DFT results

When the aqueous Si(OH)₃-OSi(OH)F₂ + HF₂⁻ reaction (Si–O cleavage, SiO₂ cluster model) (3 added explicit waters, c(etchant) = 1 mol/L, along the associative path) is calculated with PBE0-D3(BJ)/SMD//B3LYP-D4 (remark: this method missed its lab check), the log10 k (Eyring, per bond, k in s⁻¹, 25 °C, 1 M etchant) is 4.9.

We ran LC-ωPBE-D3(BJ)/SMD//B3LYP-D4 on the aqueous cleavage of the Si-P bond of Si(OH)3-PH2 (a cluster model of phosphorus-doped silicon) by F⁻ (3 added explicit waters, c(etchant) = 1 mol/L, along the associative path) (remark: this method missed its lab check; the change with temperature is unreliable) and found that its log10 k (Eyring, per bond, k in s⁻¹, 80 °C, 1 M etchant) is 4.1.